r²SCAN+rVV10 run on Ag2PbTe3 (No. 71) finished: volume per atom = 27.1 Å³ per atom
HSE06 run on LiAgGa2S4 (No. 82) finished: volume per atom = 20.9 Å³ per atom